Calculated properties

| formula | space group | method | ρ [g/cm3] | E_hull (compound itself excluded from the hull) [meV atom⁻¹] | cohesive energy [eV/atom] |
|---|---|---|---|---|---|
| Sr2VO4F | P21/c | r2SCAN | 4.29 | 16 | 5.90 |